L12 GaFe3, (311) face, 6.5 Å thick layer; HSE06; total magnetic moment per atom: 2.14 μB per atom
GaAl3As4 [I-42m], neutral As vacancy, 32-atom cell, from the pure elements; HSE06 (remark: doubtful: it includes the strain energy of another functional's geometry); formation energy E_f: 4.35 eV